First-principles data

Hf2CN (space group R-3m), (0001) face, top layer half a layer of N, then Hf by r2SCAN -> surface formation energy 2.87 J/m2
InAsS3 (space group Pnma), (101) surface, ending in As over S and S, from the bulk band edges by r2SCAN+rVV10 -> VBM depth below vacuum 5.48 eV
rhombohedral bismuth triiodide, point defect Bi_i, in equilibrium with the phases into which the crystal would decompose by r2SCAN+rVV10 with HSE06 band edges (remark: further charges may be stable) -> charge-state +3 formation energy (EF at the VB maximum) -3.81 eV, charge-state +2 formation energy (EF at the VB maximum) -1.88 eV, charge-state +1 formation energy (EF at the VB maximum) 0.07 eV, charge-state 0 formation energy (EF at the VB maximum) 1.88 eV, charge-state -1 formation energy (EF at the VB maximum) 3.41 eV
Ca3Ge4 (space group P6_3/m), point defect Al_Ge, site 6h at 0.37 0.06 0.25, in the growth that favours it most by r2SCAN with HSE06 band edges -> charge-state +1 formation energy (EF at the VB maximum) 0.73 eV, charge-state 0 formation energy (EF at the VB maximum) 0.64 eV, charge-state -1 formation energy (EF at the VB maximum) 1.06 eV